## sinoite (Si2N2O), pair made of hydrogen at an interstitial site and a silicon vacancy defect, charge -3, C1 symmetry, local vibrational mode: the only one, mainly a stretch of O-H
DFT (r2SCAN) results
remark: rough, as the stretch pulls hard on its neighbours
isotope shift of the harmonic wavenumber (D in place of the defect's H): -845.5 cm-1
harmonic H/D wavenumber ratio (D in place of the defect's H): 1.368
isotope shift of the harmonic wavenumber (¹⁸O in place of ¹⁶O at an O 1.00 Å from the defect's H): -11.2 cm-1